First-principles data

Task: estimate the HSE06 result for Ge substituting for Si near the interface of SiO2 on Si3N4 (a-SiO2 side, 0.9 Å from interface 2, local coordination 1 N + 3 O) (remark: one site in one model; this method missed its lab check).
Answer: A_iso(73Ge) of the atom with the highest spin population, q = -1 -796.1 MHz